First-principles data

VSnSe4 [P2/m] was studied in optB86b-vdW (remark: doubtful: it includes the strain energy of another functional's geometry), where its E_form equals -0.47 eV atom⁻¹.
Within PBEsol, Fe2CoGa [Fm-3m, No. 225] is found to have an E_form of -0.07 eV atom⁻¹.
Within PBEsol, PdRh2O4 [Fd-3m] (remark: doubtful) is found to have an E_form of -0.52 eV atom⁻¹.
Mg4As2S [P3m1, No. 156] (P3m1 order with 25% unlike pairs) was studied in r²SCAN (remark: doubtful: it includes the strain energy of another functional's geometry), where its E_form equals -0.71 eV atom⁻¹.